Compound; System; Theory; Remark; C_Q(¹⁷O) [MHz]; Asymmetry ηQ of the quadrupole coupling tensor
amorphous InGaZnO4 (cooled at 270 K/ps); "O atom (bonded to 2 In, 1 Ga and 1 Zn; 2.53 Å from the defect) at an O vacancy holding two H (charge 0; as two H on metals; the missing O was bonded to 2 In and 2 Ga; nearest metals Ga at 1.8 Å, In at 2.1 Å, Ga at 2.4 Å, In at 2.5 Å and In at 3.6 Å)"; r2SCAN; "such values missed their lab check; a learned potential made the glass"; 4.18; 0.55